Simulation summary

| Formula | Symmetry | System | Functional | Result |
|---|---|---|---|---|
| Cs$_{6}$OBr$_{4}$ | R-3c | - | PBE | ρ$_{calc}$ 3.748 g/cm^3; nearest-neighbor distance averaged over all atoms 3.206 angstrom; unit-cell edge length a 14.04 angstrom; cell length c 17.65 angstrom; mean first-shell distance at the Br site 3.808 angstrom |
| high-temperature tetragonal NbPO$_{5}$ | - | initialized in the P4/n phase | PBEsol | ρ$_{calc}$ 3.998 g/cm^3; nearest-neighbor distance averaged over all atoms 1.604 angstrom; unit-cell edge length a 6.451 angstrom; cell length c 4.069 angstrom; shortest Nb nearest-neighbor distance 1.772 angstrom |